[LDA] TiTaNb2N4 [P3m1], N-site C (next to 3 Ta and 3 Ti), 25% C doping, +1.5% biaxial strain in the (0001) plane: near-Fermi-level density of states (DOS, window half-width ≈ 0.4 eV) = 0.342 states/eV per atom